Simulation summary

At the r²SCAN ΔSCF on r²SCAN+rVV10 geometries level, a Br atom (bonded to H, and to Si of the surface) of intact adsorbed HBr on bare (10-10) face of beta-Si3N4 (surface concentration Γ = 0.76 nm⁻²) (remark: not checked against measurements; at best metastable, as a reacted form is lower) shows an initial-state contribution to the Br 3d5/2 core-level shift relative to Br bonded to H in gas-phase HBr of 2.61 eV.